Relaxed structures from a DFT study of these cases:
- the reaction CaCl2(py)* + pyridine(g) → CaCl2(py)2* (py = pyridine) at a top Ca atom (originally bonded to 5 O) on bare CaO(100)
- the reaction CaCl2(py)2* + 2 H* (on O) → Ca vacancy holding 2 H + CaCl2(py)2(g) (py = pyridine) at a top Ca atom (originally bonded to 5 O) on bare CaO(100)
- the reaction Ca* + 2 HCl(g) + 2 pyridine(g) → Ca vacancy holding 2 H + CaCl2(py)2(g) (py = pyridine) at a top Ca atom (originally bonded to 5 O) on bare CaO(100)
- the etch reaction CaO(s) + 2 HCl(g) + 2 pyridine(g) → CaCl2(py)2(g) + H2O(g) (py = pyridine) of bulk CaO (Fm-3m)
- a top Ca atom (originally bonded to 5 O) carrying 2 Cl and 1 py (the surface has 2 H on its O atoms; py = pyridine) on bare CaO(100)
- a top Ca atom (originally bonded to 5 O) carrying 2 Cl and 2 py (the surface has 2 H on its O atoms; py = pyridine) on bare CaO(100)

They can include metastable forms and reference structures, such as a clean host or a free molecule. Learned potentials proposed many of the starting structures, and made any amorphous part.

A slab (C10Ca48Cl2H12N2O48), relaxed in r2SCAN+rVV10 with the first 24 atoms held:
122
Lattice="12.1866 0 0 4.6871 11.2492 0 0 0 27.5" pbc="T T F"
O 0 0.001 6.023
Ca 9.844 0.47 6
O 7.499 0.938 6.024
Ca 5.157 1.407 6
O 2.812 1.876 6.024
Ca 12.656 2.345 6
O 10.311 2.813 6.023
Ca 7.969 3.282 6
O 5.623 3.75 6.023
Ca 3.282 4.218 6.001
O 13.123 4.688 6.023
Ca 10.781 5.157 6.001
O 8.436 5.625 6.024
Ca 6.093 6.094 6
O 3.749 6.563 6.024
Ca 13.593 7.032 6
O 11.249 7.5 6.023
Ca 8.906 7.969 6
O 6.562 8.437 6.024
Ca 4.219 8.906 6.001
O 14.061 9.375 6.024
Ca 11.718 9.844 6
O 9.374 10.313 6.023
Ca 7.031 10.781 6
O 9.844 0.468 8.349
O 12.655 2.345 8.344
O 10.795 5.156 8.349
Ca 8.425 5.616 8.342
O 6.081 6.098 8.342
Ca 7.499 0.954 8.377
O 5.158 1.409 8.356
Ca 2.822 1.874 8.361
Ca 10.299 2.815 8.364
O 7.967 3.27 8.359
Ca 5.642 3.759 8.373
O 3.284 4.216 8.356
Ca 13.122 4.688 8.361
Ca 3.759 6.56 8.368
O 13.581 7.033 8.351
Ca 11.241 7.501 8.36
O 8.91 7.983 8.357
Ca 6.564 8.427 8.366
O 4.219 8.908 8.352
Ca 14.057 9.374 8.359
O 11.716 9.841 8.357
Ca 9.374 10.312 8.37
O 7.033 10.778 8.353
Ca 4.689 11.248 8.36
O 8.458 5.626 10.602
Ca 9.822 0.459 10.737
Ca 12.669 2.34 10.72
Ca 3.302 4.228 10.738
Ca 10.72 5.168 10.73
Ca 13.579 7.028 10.737
Ca 4.212 8.896 10.737
O 7.504 0.949 10.789
Ca 5.185 1.427 10.763
O 2.82 1.879 10.758
O 10.308 2.818 10.78
O 5.646 3.762 10.804
O 13.112 4.69 10.781
Ca 6.154 6.083 10.817
O 3.718 6.567 10.751
O 11.231 7.491 10.815
Ca 8.892 7.905 10.752
O 6.569 8.435 10.792
O 14.055 9.369 10.767
Ca 11.706 9.858 10.753
O 9.371 10.299 10.799
Ca 7.044 10.771 10.751
O 4.693 11.242 10.755
Ca 7.982 3.343 10.855
O 12.666 2.338 13.039
O 9.878 0.436 13.068
O 5.127 1.428 13.081
Ca 2.818 1.878 13.095
Ca 10.364 2.683 13.062
O 3.261 4.208 13.1
Ca 13.206 4.645 13.097
O 10.911 5.111 13.14
O 5.875 6.168 13.092
Ca 3.691 6.58 13.104
O 13.553 7.03 13.103
Ca 11.335 7.57 13.145
Ca 6.473 8.398 13.112
O 4.198 8.929 13.102
Ca 14.076 9.397 13.111
O 11.709 9.814 13.08
Ca 9.372 10.416 13.138
O 7.031 10.776 13.105
Ca 4.715 11.238 13.093
Ca 7.476 0.875 13.249
Ca 5.604 3.827 13.154
O 8.925 8.108 13.162
O 8.014 3.139 13.314
H 10.126 5.3 13.675
H 8.791 7.381 13.791
H 6.124 6.214 15.33
Ca 8.157 3.647 15.384
Cl 9.13 6.134 15.677
H 10.058 0.842 15.814
N 10.618 2.823 15.804
N 5.754 4.287 15.936
H 11.343 4.746 15.878
C 10.894 1.515 15.96
C 11.616 3.702 15.993
C 5.507 5.608 15.984
Cl 7.492 1.156 16.113
C 12.162 1.051 16.288
C 12.908 3.318 16.318
H 13.679 4.069 16.447
H 4.832 11.236 16.408
C 1.003 1.966 16.46
H 5.248 2.413 16.617
H 2.006 1.63 16.701
C 4.998 3.467 16.685
C 4.498 6.15 16.77
H 4.335 7.22 16.775
C 3.99 3.934 17.514
C 3.733 5.299 17.555
H 3.425 3.239 18.122
H 2.951 5.694 18.195

A slab (C10Ca48Cl2H12N2O48), relaxed in r2SCAN+rVV10 with the first 24 atoms held:
122
Lattice="12.1866 0 0 4.6871 11.2492 0 0 0 27.5" pbc="T T F"
O 0 0.001 6.023
Ca 9.844 0.47 6
O 7.499 0.938 6.024
Ca 5.157 1.407 6
O 2.812 1.876 6.024
Ca 12.656 2.345 6
O 10.311 2.813 6.023
Ca 7.969 3.282 6
O 5.623 3.75 6.023
Ca 3.282 4.218 6.001
O 13.123 4.688 6.023
Ca 10.781 5.157 6.001
O 8.436 5.625 6.024
Ca 6.093 6.094 6
O 3.749 6.563 6.024
Ca 13.593 7.032 6
O 11.249 7.5 6.023
Ca 8.906 7.969 6
O 6.562 8.437 6.024
Ca 4.219 8.906 6.001
O 14.061 9.375 6.024
Ca 11.718 9.844 6
O 9.374 10.313 6.023
Ca 7.031 10.781 6
O 9.839 0.467 8.34
O 12.657 2.345 8.339
O 3.282 4.224 8.343
Ca 8.433 5.622 8.319
O 6.103 6.096 8.349
O 4.219 8.903 8.349
O 7.037 10.778 8.332
Ca 0 -0.001 8.358
Ca 7.501 0.933 8.367
O 5.163 1.403 8.352
Ca 2.817 1.877 8.361
Ca 10.313 2.812 8.369
O 7.971 3.294 8.354
Ca 5.628 3.75 8.373
Ca 13.123 4.685 8.364
O 10.765 5.163 8.363
Ca 3.744 6.564 8.358
O 13.587 7.03 8.35
Ca 11.252 7.498 8.379
O 8.906 7.96 8.381
Ca 6.559 8.44 8.369
Ca 14.057 9.376 8.369
O 11.713 9.842 8.357
Ca 9.38 10.322 8.365
O 2.829 1.89 10.742
Ca 12.658 2.325 10.743
O 10.313 2.814 10.748
Ca 3.283 4.213 10.75
O 8.432 5.644 10.701
Ca 7.032 10.787 10.742
O 4.683 11.242 10.744
Ca 9.853 0.463 10.753
O 7.5 0.937 10.781
Ca 5.159 1.409 10.775
Ca 7.975 3.216 10.781
O 5.642 3.763 10.76
O 13.124 4.686 10.764
Ca 10.827 5.121 10.805
Ca 6.018 6.122 10.775
O 3.736 6.569 10.756
Ca 13.601 7.032 10.756
O 11.228 7.49 10.797
Ca 8.918 8.042 10.761
O 6.587 8.424 10.773
Ca 4.216 8.917 10.759
O 14.056 9.363 10.768
Ca 11.715 9.854 10.794
O 9.38 10.301 10.795
H 8.298 5.629 11.66
O 9.849 0.429 13.045
O 12.69 2.33 13.048
O 7.022 10.832 12.977
Ca 0.03 -0.001 13.131
O 5.174 1.417 13.109
Ca 2.814 1.886 13.109
O 7.969 3.323 13.06
Ca 5.655 3.806 13.129
O 3.276 4.223 13.073
Ca 13.147 4.642 13.118
O 10.8 5.142 13.105
O 6.042 6.13 13.055
Ca 3.737 6.551 13.143
O 13.598 7.015 13.097
Ca 11.336 7.467 13.147
O 8.963 7.833 13.116
O 4.21 8.905 13.09
Ca 14.074 9.388 13.133
O 11.7 9.838 13.117
Ca 7.531 0.953 13.176
Ca 10.372 2.725 13.216
Ca 6.485 8.441 13.193
Ca 9.348 10.424 13.251
H 8.799 8.039 14.059
Ca 8.721 5.193 14.202
H 11.777 5.739 15.215
Cl 7.901 9.177 15.59
Cl 9.786 3.139 15.842
N 6.751 5.037 15.913
H 6.217 7.03 15.95
H 7.138 3.025 16.013
C 6.364 3.776 16.149
C 5.862 6.017 16.121
C 11.39 6.198 16.121
N 10.071 6.416 16.11
C 5.071 3.443 16.539
C 4.563 5.779 16.551
H 4.802 2.404 16.687
C 4.152 4.465 16.739
H 3.895 6.613 16.733
H 3.137 4.239 17.048
H 13.275 6.309 17.133
C 12.209 6.491 17.199
C 9.52 6.902 17.227
H 8.453 7.073 17.2
C 11.627 7.002 18.35
C 10.254 7.198 18.366
H 12.23 7.237 19.219
H 9.751 7.585 19.243

A slab (C10Ca48Cl2H12N2O48), relaxed in r2SCAN+rVV10 with the first 24 atoms held:
122
Lattice="12.1866 0 0 4.6871 11.2492 0 0 0 27.5" pbc="T T F"
O 0 0.001 6.023
Ca 9.844 0.47 6
O 7.499 0.938 6.024
Ca 5.157 1.407 6
O 2.812 1.876 6.024
Ca 12.656 2.345 6
O 10.311 2.813 6.023
Ca 7.969 3.282 6
O 5.623 3.75 6.023
Ca 3.282 4.218 6.001
O 13.123 4.688 6.023
Ca 10.781 5.157 6.001
O 8.436 5.625 6.024
Ca 6.093 6.094 6
O 3.749 6.563 6.024
Ca 13.593 7.032 6
O 11.249 7.5 6.023
Ca 8.906 7.969 6
O 6.562 8.437 6.024
Ca 4.219 8.906 6.001
O 14.061 9.375 6.024
Ca 11.718 9.844 6
O 9.374 10.313 6.023
Ca 7.031 10.781 6
O 9.839 0.467 8.34
O 12.657 2.345 8.339
O 3.282 4.224 8.343
Ca 8.433 5.622 8.319
O 6.103 6.096 8.349
O 4.22 8.903 8.349
O 7.037 10.778 8.332
Ca 0 -0.001 8.358
Ca 7.501 0.934 8.366
O 5.163 1.404 8.352
Ca 2.817 1.877 8.361
Ca 10.313 2.812 8.369
O 7.971 3.294 8.355
Ca 5.628 3.751 8.373
Ca 13.124 4.685 8.363
O 10.765 5.163 8.363
Ca 3.744 6.564 8.358
O 13.587 7.03 8.35
Ca 11.252 7.498 8.379
O 8.906 7.96 8.381
Ca 6.559 8.44 8.369
Ca 14.057 9.376 8.368
O 11.713 9.842 8.357
Ca 9.38 10.322 8.365
O 2.829 1.89 10.741
Ca 12.658 2.326 10.743
O 10.313 2.814 10.748
O 8.432 5.645 10.701
Ca 7.033 10.787 10.742
O 16.87 11.242 10.744
Ca 9.853 0.464 10.753
O 7.5 0.938 10.781
Ca 5.159 1.409 10.774
Ca 7.976 3.217 10.783
O 5.642 3.763 10.761
Ca 3.283 4.214 10.75
O 13.124 4.686 10.763
Ca 10.828 5.121 10.804
Ca 6.017 6.122 10.776
O 3.735 6.569 10.755
Ca 13.602 7.032 10.755
O 11.228 7.491 10.796
Ca 8.917 8.042 10.76
O 6.587 8.425 10.773
Ca 4.216 8.917 10.759
O 14.056 9.364 10.767
Ca 11.714 9.855 10.793
O 9.38 10.301 10.795
H 8.3 5.628 11.661
O 9.848 0.431 13.045
O 12.69 2.329 13.048
O 7.022 10.832 12.977
Ca 0.03 -0.001 13.13
O 5.175 1.418 13.109
Ca 2.814 1.886 13.109
O 7.971 3.325 13.062
Ca 5.655 3.808 13.129
O 3.275 4.223 13.074
Ca 13.146 4.641 13.118
O 10.802 5.143 13.103
O 6.036 6.132 13.055
Ca 3.736 6.552 13.145
O 13.597 7.015 13.097
Ca 11.336 7.469 13.145
O 8.962 7.828 13.116
O 4.21 8.906 13.09
Ca 14.073 9.39 13.131
O 11.7 9.839 13.116
Ca 7.53 0.953 13.175
Ca 10.373 2.725 13.217
Ca 6.485 8.439 13.193
Ca 9.348 10.425 13.252
H 8.801 8.04 14.058
Ca 8.736 5.195 14.206
H 11.81 5.797 15.205
Cl 7.916 9.182 15.589
Cl 9.8 3.152 15.845
N 6.769 5.061 15.924
H 7.149 3.046 16.011
H 6.237 7.053 15.968
C 6.375 3.798 16.143
C 5.878 6.039 16.124
C 11.412 6.25 16.109
N 10.087 6.431 16.103
C 5.075 3.464 16.509
C 4.572 5.8 16.531
H 4.803 2.425 16.645
C 4.154 4.486 16.702
H 3.902 6.634 16.707
H 3.135 4.26 16.993
H 13.299 6.42 17.109
C 12.229 6.572 17.179
C 9.529 6.91 17.22
H 8.458 7.049 17.199
C 11.639 7.075 18.331
C 10.262 7.233 18.354
H 12.241 7.333 19.195
H 9.754 7.612 19.23

A slab (C10Ca48Cl2H12N2O48), relaxed in r2SCAN+rVV10 with the first 24 atoms held:
122
Lattice="12.1866 0 0 4.6871 11.2492 0 0 0 27.5" pbc="T T F"
O 0 0.001 6.023
Ca 9.844 0.47 6
O 7.499 0.938 6.024
Ca 5.157 1.407 6
O 2.812 1.876 6.024
Ca 12.656 2.345 6
O 10.311 2.813 6.023
Ca 7.969 3.282 6
O 5.623 3.75 6.023
Ca 3.282 4.218 6.001
O 13.123 4.688 6.023
Ca 10.781 5.157 6.001
O 8.436 5.625 6.024
Ca 6.093 6.094 6
O 3.749 6.563 6.024
Ca 13.593 7.032 6
O 11.249 7.5 6.023
Ca 8.906 7.969 6
O 6.562 8.437 6.024
Ca 4.219 8.906 6.001
O 14.061 9.375 6.024
Ca 11.718 9.844 6
O 9.374 10.313 6.023
Ca 7.031 10.781 6
O 9.839 0.467 8.34
O 12.657 2.345 8.339
O 3.282 4.224 8.344
Ca 8.433 5.622 8.319
O 6.102 6.095 8.35
O 4.22 8.903 8.349
O 7.037 10.777 8.332
Ca 0 0 8.358
Ca 7.5 0.933 8.366
O 5.163 1.404 8.352
Ca 2.817 1.877 8.361
Ca 10.313 2.811 8.37
O 7.971 3.293 8.355
Ca 5.628 3.75 8.373
Ca 13.123 4.685 8.364
O 10.765 5.163 8.363
Ca 3.744 6.564 8.358
O 13.587 7.029 8.35
Ca 11.252 7.498 8.379
O 8.906 7.961 8.381
Ca 6.559 8.44 8.369
Ca 14.057 9.376 8.369
O 11.713 9.842 8.356
Ca 9.38 10.323 8.364
O 2.829 1.889 10.741
Ca 12.659 2.325 10.744
O 10.313 2.814 10.749
O 8.433 5.645 10.7
Ca 7.033 10.788 10.742
O 4.683 11.242 10.745
Ca 9.853 0.463 10.753
O 7.5 0.937 10.78
Ca 5.159 1.409 10.776
Ca 7.975 3.216 10.782
O 5.641 3.763 10.762
Ca 3.283 4.212 10.751
O 13.123 4.685 10.765
Ca 10.827 5.121 10.806
Ca 6.018 6.121 10.776
O 3.736 6.568 10.757
Ca 13.602 7.031 10.756
O 11.229 7.49 10.796
Ca 8.917 8.043 10.759
O 6.586 8.425 10.773
Ca 4.216 8.917 10.759
O 14.056 9.363 10.768
Ca 11.715 9.855 10.793
O 9.38 10.302 10.794
H 8.302 5.634 11.66
O 9.85 0.428 13.045
O 12.69 2.329 13.049
O 7.024 10.832 12.979
Ca 0.029 -0.001 13.131
O 5.174 1.418 13.108
Ca 2.815 1.886 13.111
O 7.968 3.319 13.059
Ca 5.654 3.805 13.13
O 3.276 4.224 13.076
Ca 13.145 4.642 13.121
O 10.796 5.143 13.109
O 6.045 6.13 13.058
Ca 3.737 6.551 13.143
O 13.597 7.014 13.098
Ca 11.334 7.469 13.143
O 8.965 7.845 13.112
O 4.21 8.904 13.091
Ca 14.074 9.388 13.133
O 11.701 9.839 13.117
Ca 7.531 0.952 13.177
Ca 10.373 2.725 13.217
Ca 6.485 8.442 13.192
Ca 9.347 10.422 13.251
H 8.797 8.038 14.057
Ca 8.711 5.181 14.205
H 11.754 5.79 15.218
Cl 7.885 9.154 15.596
Cl 9.779 3.127 15.841
N 6.733 5.009 15.906
H 6.208 7.004 15.925
H 7.113 2.997 16.027
C 5.851 5.995 16.112
C 11.355 6.241 16.123
N 10.028 6.403 16.123
C 6.344 3.753 16.163
C 5.054 3.43 16.571
C 4.557 5.768 16.561
H 4.783 2.395 16.737
H 3.894 6.608 16.739
C 4.142 4.458 16.769
H 3.13 4.241 17.093
H 13.244 6.442 17.114
C 12.172 6.579 17.189
C 9.468 6.877 17.241
H 8.395 7.002 17.224
C 11.58 7.076 18.342
C 10.201 7.214 18.371
H 12.181 7.345 19.203
H 9.691 7.588 19.248

A slab (C10Ca48Cl2H12N2O48), relaxed in r2SCAN+rVV10 with the first 24 atoms held:
122
Lattice="12.1866 0 0 4.6871 11.2492 0 0 0 27.5" pbc="T T F"
O 0 0.001 6.023
Ca 9.844 0.47 6
O 7.499 0.938 6.024
Ca 5.157 1.407 6
O 2.812 1.876 6.024
Ca 12.656 2.345 6
O 10.311 2.813 6.023
Ca 7.969 3.282 6
O 5.623 3.75 6.023
Ca 3.282 4.218 6.001
O 13.123 4.688 6.023
Ca 10.781 5.157 6.001
O 8.436 5.625 6.024
Ca 6.093 6.094 6
O 3.749 6.563 6.024
Ca 13.593 7.032 6
O 11.249 7.5 6.023
Ca 8.906 7.969 6
O 6.562 8.437 6.024
Ca 4.219 8.906 6.001
O 14.061 9.375 6.024
Ca 11.718 9.844 6
O 9.374 10.313 6.023
Ca 7.031 10.781 6
O 9.846 0.47 8.347
O 7.966 3.274 8.333
O 10.795 5.155 8.349
Ca 8.439 5.631 8.342
O 6.082 6.098 8.346
O 4.224 8.905 8.348
O 11.716 9.835 8.346
Ca 0.002 0.004 8.363
Ca 7.498 0.944 8.365
O 5.15 1.407 8.354
Ca 2.811 1.877 8.366
O 12.654 2.348 8.354
Ca 10.302 2.815 8.363
Ca 5.635 3.747 8.362
O 3.282 4.221 8.355
Ca 13.124 4.687 8.366
Ca 3.753 6.562 8.363
O 13.591 7.029 8.352
Ca 11.234 7.503 8.369
O 8.908 7.98 8.361
Ca 6.579 8.438 8.372
Ca 14.059 9.375 8.359
Ca 9.371 10.298 8.377
O 7.03 10.781 8.355
O 8.442 5.645 10.618
Ca 9.829 0.468 10.732
O 7.491 0.914 10.739
Ca 5.165 1.402 10.739
Ca 10.73 5.174 10.722
Ca 6.148 6.09 10.716
Ca 13.589 7.029 10.741
Ca 4.22 8.904 10.738
Ca 11.706 9.832 10.739
O 12.183 0.012 10.765
O 2.813 1.885 10.775
Ca 12.643 2.357 10.76
O 10.311 2.823 10.784
Ca 7.98 3.339 10.793
O 5.627 3.758 10.782
Ca 3.302 4.227 10.758
O 13.113 4.691 10.795
O 3.774 6.557 10.784
O 11.236 7.486 10.813
O 6.574 8.43 10.814
O 14.06 9.373 10.755
O 9.366 10.301 10.795
Ca 7.038 10.781 10.755
Ca 8.893 7.907 10.876
O 7.931 3.092 13.05
O 4.196 8.917 13.043
Ca 12.165 0.028 13.105
O 9.853 0.452 13.092
Ca 7.5 0.893 13.087
O 5.137 1.412 13.099
Ca 2.809 1.888 13.109
O 12.638 2.37 13.117
Ca 10.215 2.751 13.122
Ca 5.689 3.654 13.118
O 3.293 4.231 13.11
Ca 13.186 4.674 13.127
O 10.848 5.136 13.138
O 6.032 6.087 13.12
Ca 3.703 6.589 13.13
O 13.629 7.017 13.052
Ca 14.085 9.387 13.112
O 11.738 9.844 13.063
O 7.002 10.821 13.092
Ca 11.368 7.588 13.202
Ca 6.483 8.559 13.188
Ca 9.397 10.378 13.154
H 9.927 5.356 13.335
H 6.969 5.945 13.315
O 8.923 8.092 13.374
H 7.28 10.856 15.448
Ca 8.85 7.749 15.502
N 8.502 5.27 15.95
C 7.268 4.755 16.039
H 10.522 4.894 16.002
H 6.456 5.473 15.956
Cl 11.428 7.381 16.022
Cl 6.289 8.198 15.986
N 9.182 10.31 16.018
C 9.542 4.432 16.063
C 8.11 11.117 16.098
C 7.028 3.402 16.229
C 8.11 2.539 16.332
H 6.011 3.03 16.293
C 9.391 3.065 16.257
H 10.266 2.431 16.353
H 7.957 1.474 16.471
H 11.089 9.921 16.688
C 10.246 10.6 16.783
C 3.376 0.975 16.933
H 2.486 1.593 16.959
C 5.58 0.421 17.665
C 4.469 1.251 17.741
H 6.452 0.595 18.284
H 4.456 2.095 18.421

A molecule (C10CaCl2H10N2), relaxed in r2SCAN+rVV10:
25
C10CaCl2H10N2
Ca 0.966 -1.203 -1.522
Cl 2.697 0.444 -2.378
Cl -0.357 -3.359 -1.302
N -0.961 0.275 -1.768
C -0.798 1.569 -2.078
C -1.865 2.444 -2.204
C -3.151 1.962 -2.004
C -3.325 0.622 -1.687
C -2.206 -0.188 -1.579
H 0.228 1.889 -2.232
H -1.685 3.48 -2.458
H -4.006 2.621 -2.097
H -4.31 0.204 -1.528
H -2.284 -1.245 -1.343
N 1.55 -1.006 0.841
C 2.41 -0.065 1.258
C 2.75 0.093 2.592
C 2.181 -0.755 3.531
C 1.294 -1.733 3.104
C 1.005 -1.826 1.751
H 2.832 0.564 0.48
H 3.449 0.866 2.881
H 2.428 -0.657 4.581
H 0.832 -2.418 3.802
H 0.327 -2.578 1.36
